DFT results

[r2SCAN meta-GGA] Ta3GaC in Cmcm, no. 63: formation energy = -0.56 eV per atom
[r2SCANh] CaMg15Ta8N24 in P1, no. 1: formation energy = -1.28 eV per atom
[r2SCAN meta-GGA] La4Rh7Bi6 in Im-3m, no. 229: formation energy = -0.67 eV per atom
[r2SCAN+rVV10] Cu3InO6 in R-3m: formation energy = -0.71 eV per atom
[r2SCANh] Ag4MnIr3(SO4)8 in P-1, no. 2: formation energy = -1.20 eV per atom
[r2SCAN meta-GGA] YPd8Au2 in C2/m: formation energy = -0.37 eV per atom
[r2SCAN meta-GGA] OsGe32Si31 in P-43m, no. 215: formation energy = 0.05 eV per atom
[r2SCAN meta-GGA] MgHfO3 in R-3, no. 148: formation energy = -3.41 eV per atom
[r2SCAN+U] Sr8HfTi7O24 in I4mm, no. 107: formation energy = -3.48 eV per atom
[r2SCAN+rVV10] Zr3Ge2 in P4/mbm, no. 127: formation energy = -0.92 eV per atom
[r2SCANh] Cu18Sc17RhO36 in P-3m1, no. 164: formation energy = -2.54 eV per atom
[r2SCAN+rVV10] Ge3Se4 in P-1, no. 2: formation energy = -0.18 eV per atom
[r2SCAN meta-GGA] HfSn11O24 in Pmmm: formation energy = -2.02 eV per atom
[r2SCAN meta-GGA] IrZn4 in I4/m: formation energy = -0.21 eV per atom
[r2SCAN meta-GGA] Er4Pb2C in I4/mmm: formation energy = -0.77 eV per atom
[r2SCAN+rVV10] Ca3PtSb2 in Pnma, no. 62: formation energy = -1.15 eV per atom
[r2SCAN meta-GGA] Ba2AuZn3 in Cm, no. 8: formation energy = -0.37 eV per atom
[r2SCAN meta-GGA] AgBi15V16O64 in I-4m2, no. 119, no spin: formation energy = -2.06 eV per atom
[r2SCAN meta-GGA] inverse trirutile Cr2WO6 in P42/mnm, no. 136: formation energy = -2.40 eV per atom
[r2SCAN meta-GGA] B2 NdZn: formation energy = -0.34 eV per atom
[r2SCAN meta-GGA] spinel Lu2MgS4: formation energy = -2.15 eV per atom
[r2SCAN meta-GGA] Ba2HfO4 in I4/mmm, no. 139, no spin: formation energy = -3.42 eV per atom
[GGA-PBEsol] Hf5N2 in C2/c: formation energy = -1.15 eV per atom
[r2SCAN+rVV10] In2AlAsSe3 in Cm: formation energy = -0.67 eV per atom
[r2SCAN meta-GGA] InSiO3 in P-31m: formation energy = -2.37 eV per atom
[r2SCAN+rVV10] P4S6 in P21/c: formation energy = -0.20 eV per atom; vs experiment: P2S3 (phase not stated): formation enthalpy = -19.2 kcal/mol (relative to white phosphorus)
[r2SCAN+rVV10] wurtzite CdSe: formation energy = -0.73 eV per atom; vs experiment: formation enthalpy = -144.8 kJ/mol
[r2SCAN meta-GGA] ScMg12 in I4/mmm, no. 139: formation energy = 0.05 eV per atom
[PBE0] cubic pyrochlore Sc2Ge2O7: formation energy = -2.65 eV per atom
[r2SCAN+rVV10] HfVGa in Imma, no. 74: formation energy = -0.41 eV per atom
[r2SCAN meta-GGA] orthorhombic SrIrO3: formation energy = -1.79 eV per atom
[optB88-vdW] TaSeS in P3m1, no. 156: formation energy = -0.96 eV per atom